First-principles data

Calculations on an ordered monolayer of the thiol C8H18S (R-SH → RS* + ½ H2, R = octyl) on unmodified copper (111) (molecules packed at 3.64 per nm², 1 to a cell) with BEEF-vdW on rev-vdW-DF2 geometries (remark: not checked against measurements; without the metal adatoms that real thiolates bind) yield a reaction energy per molecule (from the uncoated surface and the gas, negative if favourable) of -1.15 eV.
Calculations on the saddle point for the gas-phase Rh(CH2CHCH2)(CO)2 + CH3OH → Rh(CH3O)(CO)2 + CH3CHCH2 protonolysis reaction (singlet reaction channel) with ωB97X-D3(BJ) yield a H-C distance (forming bond) of 1.33 Å and a H-C Mayer bond order (forming bond) of 0.58.
With RPBE//rev-vdW-DF2, we obtain for CH3CCH adsorbed on Al-terminated γ-TiAl(110) (remark: the same calculation in rev-vdW-DF2 missed its lab check on binding energies) a harmonic free energy of adsorption at 10 Pa (200 °C) of -0.21 eV, a harmonic free energy of adsorption at 10 Pa (300 °C) of 0.06 eV and a harmonic free energy of adsorption at 10 Pa (400 °C) of 0.32 eV.
With r²SCAN-D4//ωB97X-D3(BJ), we obtain for the ion-pair process e⁻ + CHF2CF2CHF2 → [CHF2CF2]⁻ + [CHF2]⁺ + e⁻ (gas phase) (parent molecule: 1,1,2,2,3,3-hexafluoropropane) (remark: not checked against measurements) a thermochemical threshold energy at 0 K of 11.03 eV.
Calculations on the gas-phase reaction Hf(NMe2)4(NCMe) → Hf(NMe2)4 + MeCN (NCMe: acetonitrile) with r²SCAN-D4//PBE0-D3(BJ) (remark: not checked against measurements) yield a bond dissociation enthalpy at 298 K of 29.2 kJ/mol.
With r²SCAN+rVV10, we obtain for the band of the antisymmetric Si-O stretch of O bonded to two Si (the higher in wavenumber of 2 such; one mode per cell) on (101) surface of low cristobalite (SiO2) carrying 2.4 Me3SiO and 2.4 OH groups per nm² (simulation cell of 1.6 nm²) (remark: not checked against measurements; one of several forms of this termination) an infrared intensity (per cell, field normal to the surface) of 580 km/mol.
Calculations on Fe replacing Ga in InGaZnO4 (P2/m, #10) (Ga and Zn ordered in rows, charge 0, spin 5/2, about Cs symmetry, nucleus: Ga with 5 O at 1.87 to 2.17 Å, 3.31 Å from the atom with the most spin, mean of 2 alike) with HSE06 hybrid DFT (remark: the isotropic part lacks core polarization) yield an isotropic ⁶⁹Ga hyperfine coupling a of 6.81 MHz and an axial ⁶⁹Ga hyperfine coupling b (A∥ = a + 2b) of 0.77 MHz.
Calculations on the reactant complex of the gas-phase oxidative addition Ru(PhEt) + H2O → RuH(PhEt)(OH) (triplet; PhEt: ethylbenzene) with ωB97M-V//ωB97X-D3(BJ) (ωB97X-V for some structures) (remark: not checked against measurements) yield an enthalpy at 298 K relative to the separated reactants of -47.7 kJ/mol.
Calculations on the nearest metal to an H on metal at interstitial H (charge -1) in amorphous indium gallium zinc oxide with an atomic ratio of In:Ga:Zn = 2:1:1 with r²SCAN ΔSCF (remark: not checked against measurements; a learned potential made the glass; without the cell's charged background, about 0.2 eV higher per unit of positive charge; some sites include a lasting rearrangement of the glass; most sites probably have a lower form) yield a core-level Ga 2p binding-energy shift (relative to its element's mean in the defect-free film, mean over 7 sites where that is Ga) of -0.03 eV, a core-level Ga 2p binding-energy shift (relative to its element's mean in the defect-free film, lowest of 7 sites where that is Ga) of -0.32 eV, a core-level Ga 2p binding-energy shift (relative to its element's mean in the defect-free film, highest of 7 sites where that is Ga) of 0.28 eV, a core-level Ga 2p binding-energy shift (relative to its element's mean in the defect-free film, mean over the 3 sites where it's bonded to 3 O and 1 H) of -0.05 eV, a core-level Ga 2p binding-energy shift (relative to its element's mean in the defect-free film, mean over the 4 sites where it's bonded to 4 O and 1 H) of -0.02 eV and a core-level In 3d binding-energy shift (relative to its element's mean in the defect-free film, mean over 10 sites where that is In) of -0.17 eV.
With r²SCAN+rVV10, we obtain for one N2 molecule in Si27C18O45H54 supercell representing low-k OSG (SiCOH) with 2 terminal methyls per 3 Si (at the transition state in the bottleneck of one simulation cell, centered 2 Å from the nearest atom of the unperturbed glass, shortest contact N···H 2.61 Å) (remark: the glass is a bond-switching model; the top is approximate, as no saddle converged) a harmonic wavenumber of the guest with the glass held still (highest mode) of 2490 cm-1, a harmonic wavenumber of the guest with the glass held still (2nd highest mode) of 140 cm-1, a harmonic wavenumber of the guest with the glass held still (3rd highest mode) of 120 cm-1, a harmonic wavenumber of the guest with the glass held still (4th highest mode) of 100 cm-1 and a harmonic wavenumber of the guest with the glass held still (5th highest mode) of 90 cm-1.
Calculations on the aqueous [Zr(OH)6]²⁻ ion (singlet state, octahedral geometry) with B3LYP-D4/C-PCM with 12 explicit outer waters yield a mean bond length from Zr to hydroxide of 2.123 Å, a mean number of hydrogen bonds donated to the outer waters of 4 and a mean number of hydrogen bonds accepted from the outer waters of 10.
Calculations on loss of a C atom from CC(O)CHCO* to the Co(0001) surface, leaving OCCHCO* + C* with rev-vdW-DF2 (remark: this method missed its lab check) yield an activation barrier from the adsorbed reactant of 0.62 eV.
With PBE0-D3(BJ) on r²SCAN+rVV10 geometries, we obtain for the reaction Ti-O + NH3 → Ti-NH2 + H-O of one molecule with one Ti-O bond in amorphous TiO2 (at one 1.78 Å bond picked for a low transition state, with the attacked Ti bonded to 5 O, and the leaving O to 2 Ti at an angle of 131° to the bond) (remark: barely checked against measurements; a learned potential made the glass; other bonds change too; probably about 0.2 eV too low, to judge by coupled cluster on molecules; the search is unsure in glasses with a metal; the attacked bond doesn't fully break) a transition-state energy (relative to the free gas and the empty glass) of 0.43 eV and an activation barrier (from the molecule's lowest state beside the bond) of 1.02 eV.
Calculations on substitutional Al on the Ga site at a mixed-type threading dislocation with b = a + c in GaN (P6_3mc, #186) (b = 1/3⟨11-23⟩, line direction [0001], slip plane (1-100), lowest-energy core found, one defect every 10.4 Å along the line) with r2SCAN meta-GGA (remark: this method missed its lab check in Si; may not be converged with the cell's size) yield a binding energy to the dislocation (positive if they attract, charge 0) of 0.12 eV.
With r²SCAN+rVV10, we obtain for the reaction H(g) + SiH2Cl* → SiH2* + HCl(g) (abstraction by a radical) at a surface C atom on otherwise H-passivated 4H-SiC (000-1) surface (adsorbate on an adjacent C: H, cell area: 0.98 nm²) (remark: its k-points omit Γ, so the gap may be too wide) a highest occupied level of the slab (before the step, relative to vacuum) of -4.84 eV, a lowest unoccupied level of the slab (before the step, relative to vacuum) of -1.60 eV and a highest occupied level of the slab (after the step, with any gaseous product gone, relative to vacuum) of -4.59 eV.
With ωB97M-V/SMD//B3LYP-D4, we obtain for the aqueous cleavage of the P-O bond of PO(OH)2-OPO(OH)2 (a cluster model of phosphosilicate glass) by water (helped by H3PO4) (adduct-free direct pathway, 1 M etchant, 3 added explicit waters) (remark: this method missed its lab check) a gas-phase electronic part of the Gibbs energy barrier at 25 °C of 90.9 kJ/mol, a continuum solvation part of the Gibbs energy barrier at 25 °C of 30.4 kJ/mol, a zero-point part of the Gibbs energy barrier at 25 °C of -4.6 kJ/mol, a thermal enthalpy part of the Gibbs energy barrier at 25 °C of 1.0 kJ/mol and an entropic (-TΔS) part of the Gibbs energy barrier at 25 °C of -3.4 kJ/mol.
Calculations on the (100)-oriented 180° domain wall in tetragonal PbTi0.500Hf0.500O3 (1 random config., N_sites = 180) with LDA on r²SCAN+rVV10 geometries (remark: not checked against measurements; may not be converged with the cell's length) yield a mean barrier for the wall to move one step, held flat of 21 mJ/m².
Calculations on a surface Si atom (bonded to 3 Si, and to Hf of the adsorbate; 0.2 Å below the adsorbate-free surface's top heavy atom; one of 2 alike) beside reacted HfCl4 (split into Cl2Hf (on Si) and 2 × Cl (on Si)) on bare Si(100), with buckled dimers (p(2×2)) (coverage 0.85 per nm²) with r²SCAN on r²SCAN+rVV10 geometries (remark: other products may be lower) yield a Bader charge of Si (ground state) of -0.29 e, a Bader charge of Si (with the core hole, counting its charge) of -1.30 e and a range of the initial-state Si 2p3/2 shifts over the like atoms (highest less lowest) of 0.09 eV.
Calculations on the etch step (*NH)(*O)SiF2 + H2O(g) → (*NH)SiF2(OH) + *OH (H2O breaking the Si-O back bond; once the site has reacted with 1 HF) on a-Si2N2O (1.7 NH2 nm⁻², 3.4 OH nm⁻², 3.4 NH nm⁻²) (at the Si that starts bonded to F at 1.58, F at 1.60, O at 1.62 and N at 1.68 Å, whose 1.62 Å bond breaks, 1.18 nm² cell) with HSE06-D3(BJ)//r²SCAN+rVV10 (remark: r2SCAN+rVV10 missed its lab check on barriers; a higher saddle may lie on the way; its edge-sharing tetrahedra may be unusually reactive; one patch of a glass that a learned potential made; one site of one small amorphous model; the surface is metastable, as it has a lower form) yield an activation barrier (from the adsorbed state) of 1.70 eV, a transition-state energy (relative to the separated reactants) of 1.22 eV and a reverse barrier of 1.06 eV.
With harmonic transition-state theory on rev-vdW-DF2, we obtain for the splitting of surface-bound CH3OH into surface-bound CH3O and one H adatom on Mo(110) with C6H5C2H5 preadsorbed at an areal density of 1.7 nm⁻² (1.75 nm² cell, PhEt: ethylbenzene) (remark: this method missed its lab check on clean surfaces' barriers; the search may have missed a lower arrangement of the layer) a log10 of the forward rate constant in s⁻¹ (200 °C) of 12.6, a log10 of the forward rate constant in s⁻¹ (300 °C) of 12.6, a log10 of the forward rate constant in s⁻¹ (400 °C) of 12.6 and a log10 of the backward rate constant in s⁻¹ (300 °C, per site at unit coverages) of -1.3.
With optB88-vdW//r²SCAN+rVV10, we obtain for the reaction [C4H10O3Si]H* + MoO2Cl2 → [C4H10O3Si]MoO2Cl* + HCl at a full inhibitor layer of butyltrihydroxysilane (bound by Si(nBu)(OH)3 + OH* → SiC4H11O3* + H2O; 3.6 per nm²), less one molecule per cell, on amorphous Al2O3 with 7.2 OH/nm² (supercell area of 1.11 nm²) (remark: not checked against measurements; an unconfirmed saddle; one patch of a glass that a learned potential made; the reference layer relaxed to a lower form; the slab has a lower form) a transition-state energy (relative to the separated reactants) of 0.03 eV and an activation barrier (from the adsorbed state) of 1.12 eV.
With PBE0-D3(BJ)//ωB97X-D3(BJ), we obtain for the gas-phase dissociative ionization e⁻ + Zn(NEt2)2 → Zn(NEt2)⁺ + NEt2 + 2 e⁻ (remark: not checked against measurements) a thermochemical threshold energy at 0 K of 9.95 eV.
With ωB97X-D3(BJ), we obtain for the reactant complex of the gas-phase silylation RhCl(CO)2 + SiH2Cl2 → Rh(SiHCl2)(CO)2 + HCl (singlet) an entropy at 298 K and 1 bar relative to the separated reactants of -168.2 J/(mol K), a Rh-H distance (additional bond between the two reactants) of 1.61 Å, a Rh-H Mayer bond order (additional bond between the two reactants) of 0.62, a Cl-Si distance (additional bond between the two reactants) of 2.92 Å, a Cl-Si Mayer bond order (additional bond between the two reactants) of 0.13 and a total Hirshfeld charge on the first reactant's atoms of 0.09 e.
With r²SCAN + transition-state theory with a kT/h prefactor, we obtain for a C dangling bond (backed by three Si) near the interface of SiO2 on 4H-SiC(1-100) (0.2 Å into the 4H-SiC from interface 1, total charge 0, reaction: C• + H2 → C-H + H) (remark: one path at one site in one model; the same calculation in HSE06 missed its lab check) a log10 of the zero-point-corrected forward rate per second (at 125 °C) of 7.5, a log10 of the zero-point-corrected forward rate per second (at 400 °C) of 9.9, a log10 of the zero-point-corrected reverse rate per second (at 125 °C) of 8.8 and a log10 of the zero-point-corrected reverse rate per second (at 400 °C) of 10.7.